| Formula | Space group | Case | Theory | Remark | Result |
|---|---|---|---|---|---|
| HfTaNb2C4 | P4mm | neutral Hf-on-Ta antisite, 32-atom cell, from the pure elements | rVV10 | doubtful: it includes the strain energy of another functional's geometry | E_form -0.8 eV |
| Li2AgNbS4 | P-42m | Br-for-S substitution (BrS), doped with 12.5% bromine | PBEsol | - | lattice constant a 6.156 Å; cell length c 5.730 Å; mean distance between the dopant and its 4 nearest neighbours 2.774 Å; change in average atomic volume 1.998 % |